Computed values

Task: estimate the HSE06 result for Ca3BaSe4 (P4/mmm) (pressure: 8 GPa).
Answer: theoretical direct gap Eg,dir 2.482 eV

Q: What does HSE06 give for BaCaNi (P21/m) (-1% uniaxial strain along [100])?
A: The theoretical Eg is 0.00 eV.

Q: What does CHGNet 0.3.0 (machine-learned potential) give for RuVO4 (Cmmm) (remark: doubtful: it relaxed to a cell whose proportions differ from the given one's by over 8%; without LO-TO splitting)?
A: The ω_max(Γ) is 547 cm⁻¹.

Q: What does r2SCAN give for SnZr2N (R3m) (keeping the Ti2SnN lattice) (remark: doubtful)?
A: The ρλ figure of merit for c-axis transport is 34.85 10⁻¹⁶ Ω m².

Task: estimate the HSE06 result for Al4MgSr (Cmmm).
Answer: volume 22.4 Å³ per atom

Task: estimate the r2SCAN result for CuNa2LiO2 (I4/mmm).
Answer: lowest zone-centre optic mode frequency (negative when imaginary) 161.6 cm⁻¹, mean high-frequency relative permittivity 3.612, direction-averaged n(0) 1.901 and birefringence Δn (ne − no) 0.108

Task: estimate the rev-vdW-DF2 result for Ag2ZnSiTe4 (I-42m).
Answer: volume 30.9 Å³ per atom

Task: estimate the LDA+U result for YLuNbAsO8 (I-4m2).
Answer: theoretical direct gap Eg,dir 3.946 eV

Task: estimate the evGW0@r²SCAN result for BiSbTe5 (Cm) (under uniaxial strain of -3% in the [010] direction, other dimensions fixed).
Answer: theoretical Eg 0.67 eV

Task: estimate the r²SCAN+D3(BJ)-ATM result for BiAuCsRb (Ama2) (remark: without LO-TO splitting).
Answer: ω_max(Γ) 148 cm⁻¹

Q: What does vdW-DF2 give for Pt3Au2La (Cmmm)?
A: The formation energy from the elements is -0.67 eV per atom.

Task: estimate the r2SCAN result for PbCs2Cl2At2 (I4/mmm).
Answer: conduction-band effective mass 0.34 m_e

Q: What does r2SCAN give for Sc2NiZn (Amm2)?
A: The mass density is 5.025 g/cm3, the mean nearest-neighbour distance is 2.650 Å, the cell length a is 4.248 Å, the unit-cell edge length b is 3.298 Å, the unit-cell parameter c is 10.09 Å and the Sc-site bond length averaged over the 7 nearest neighbours is 2.779 Å.

Task: estimate the PBEsol result for AgCu5 (R32).
Answer: electron-phonon resistivity at 300 K 2.8 micro-ohm cm

Task: estimate the HSE06 result for Sc2Co2Al (Immm).
Answer: lowest zone-centre optic mode frequency (negative when imaginary) 81.98 cm⁻¹

Q: What does rVV10 give for KSnFI2 (P21/m)?
A: The volume is 32.1 Å³ per atom.

Q: What does PBEsol give for AuPd5As (P4/mmm)?
A: The lowest zone-centre optic mode frequency (negative when imaginary) is 88.85 cm⁻¹, the ρph(300 K) in the ab plane is 7.243 micro-ohm cm, the phonon-limited electrical resistivity ρc at 300 K is 9.596 micro-ohm cm, the electron-phonon coupling parameter is 0.183 and the mean free path le of conduction electrons at 300 K is 15.51 nm.

Q: What does optPBE-vdW give for AuPtBaGe2 (I-4m2)?
A: The formation energy from the elements is -0.59 eV per atom.

Q: What does r²SCAN+rVV10 give for KVF2Cl2 (P4/mmm)?
A: The total magnetic moment per atom is 0.33 μB per atom.

Task: estimate the LDA result for ZrCaSiGeO7 (P1) (remark: doubtful).
Answer: orientationally averaged effective hole mass (harmonic average) 3.040 m_e

Q: What does PBEsol give for CuZr2Sc2 (I4/mmm) (keeping the Sc2Zr2Ag lattice)?
A: The theoretical Eg is 0.00 eV.

Q: What does vdW-DF3-opt1 give for Mg3Zn3Se5Te (P3m1)?
A: The theoretical Eg is 0.66 eV.

Task: estimate the HSE06 result for ZrTiCo2Cu2In2 (P-4m2) (-1.6% biaxial strain in the (110) plane).
Answer: volume 14.8 Å³ per atom

Q: What does PBE0 give for Cs4IF3 (Pm-3m)?
A: The theoretical Eg is 5.99 eV.

Task: estimate the PBEsol result for HgCd3SSeTe2 (Cm).
Answer: VRH shear modulus G 14.02 GPa, polycrystalline Young's modulus (Hill) 38.26 GPa, max. Γ phonon freq. (computed cell) 246.4 cm⁻¹, excess enthalpy over a mechanical mixture of P-42m Cd4SSeTe2 and P-42m Hg4SSeTe2 2.618 meV/atom, νH 0.364 and longitudinal wave velocity of the polycrystalline aggregate 3.252 km s⁻¹

Task: estimate the HSE06 result for NiScC2 (Amm2).
Answer: transverse elastic wave velocity in the polycrystal 4.656 km s⁻¹ and Debye temperature from elastic wave velocities 703.2 K

Task: estimate the HSE06+BSE result for MgZnO2 (R-3m) (+5.4% shear strain between [0001] and [11-20]).
Answer: index of refraction at 589 nm (excitons included) 2.023

Q: What does PBEsol give for Hf4Zr (I4/m)?
A: The K0 is 105 GPa.

Task: estimate the r²SCANh result for 2H-SnS2 (P-3m1) (under biaxial strain of +1.6% in the (10-10) plane).
Answer: theoretical Eg 2.39 eV
Experiment gives SnS2 (P-3m1) a band gap of 2.1 eV (n-type).

Task: estimate the r2SCAN result for MgY3O (Pmmm).
Answer: electron-phonon coupling parameter 0.412 and mean free path le of conduction electrons at 300 K 4.662 nm

Q: What does LDA give for InTi3 (Pm-3n)?
A: The density of states N(E) averaged over approximately EF ± 0.2 eV is 1.258 states/eV per atom.

Q: What does PBEsol give for NaBiSe2 (R-3m)?
A: The mass density is 6.136 g/cm3, the mean nearest-neighbour distance is 2.957 Å, the cell length a is 4.167 Å and the Bi-site bond length averaged over the 6 nearest neighbours is 2.936 Å.
Measurements on NaBiSe2 (NaCl type, disordered cations, Fm-3m) find a density of 6.4 g/cm³ (powder, pycnometer).